Computed values

compound  symmetry  system  theory  remark  result
Y4FeGa12  Im-3m, no. 229  neutral Y-site vacancy, 34-atom cell, μ_i = μ_i(pure element)  DFT-r2SCAN  doubtful  defect formation energy 3.3 eV
CoNi4Ag3  Cmmm, no. 65  -  DFT-r2SCAN  -  theoretical energy gap 0.0 eV
Hf5C4N  Immm  -  optPBE-vdW  doubtful: it includes the strain energy of another functional's geometry  formation energy -1.3 eV per atom
CaIrPtSi2(100) slab  P4/nmm, no. 129  slab thickness = 6.1 Å  DFT-HSE06  doubtful: it includes the strain energy of another functional's geometry  surface energy σ 1.6 J/m²